DFT results

ordered Sn₀.₅Si₀.₅O₂ (F4̄3m); SevenNet-l3i5 (machine-learned potential) (remark: without LO-TO splitting); highest-frequency Γ mode without LO–TO splitting 1042 cm^-1